Simulation summary

Calculations on magnesium substituting for aluminum (MgAl) in alpha-Al2O3 (charge 0, spin 1/2, about C1 symmetry, nucleus: Al with 6 O at 1.85 to 1.95 Å, 1.94 Å from the atom with the most spin) with DD-PBE0 on HSE06 geometries (remark: the isotropic part lacks core polarization) yield an a_iso(²⁷Al) of -15.4 MHz and an axial part b of the aluminum-27 hyperfine interaction (A∥ = A_iso + 2b) of 1.02 MHz.
Calculations on a vacancy–carbon defect pair (VAl–CN) in 2H-AlN (charge -1, spin 1/2, about Cs symmetry, nucleus: Al with 4 N at 1.80 to 1.91 Å, 3.79 Å from the atom with the most spin, mean of 2 alike) with r2SCAN on HSE06 geometries (remark: this charge is never the stable one; the isotropic part lacks core polarization) yield an a_iso(²⁷Al) of -3.57 MHz and an axial part b of the aluminum-27 hyperfine interaction (A∥ = A_iso + 2b) of 0.28 MHz.